Calculated properties

1. Bi7O5F11 in C2, at 300 K: r²SCAN κ$_L$ along a in a single 100 nm grain 1.0 W/(m K), lattice thermal conductivity κ$_L$ of an individual 100 nm crystallite along the b axis 0.86 W/(m K), grain-interior phonon thermal conductivity parallel to c at 100 nm grain size 1.4 W/(m K)